Computed values

DFT-r2SCAN run on Ba3V4O13 (C2/c) finished: net magnetic moment μ = 0.00 Bohr magnetons per atom
r²SCAN+rVV10 run on monoclinic SnSc₅Te₅ (#12) finished: net magnetic moment μ = 0.00 Bohr magnetons per atom